Simulation summary

| formula | space group | system | method | remark | A_iso(³¹P) [MHz] | axial hyperfine parameter b of phosphorus-31 (with A∥ = a + 2b) [MHz] |
|---|---|---|---|---|---|---|
| zinc-blende InP | F-43m | P on In's site next to P on In's site, charge -1, spin 1/2, about C1 symmetry, nucleus: P with 3 In at 2.54 to 2.56 Å and 1 P at 2.70 Å, 2.7 Å from the atom with the most spin | DD-PBE0 on HSE06 geometries | this charge is never the stable one; the isotropic part lacks core polarization | 1050 | 33.8 |
| 3C-gallium monophosphide | - | V_Ga-Hᵢ, charge 0, spin 1, about C3v symmetry, nucleus: P with 3 Ga at 2.34 to 2.36 Å, with the most spin, mean of 3 alike | HSE | the isotropic part lacks core polarization | 210 | 76.0 |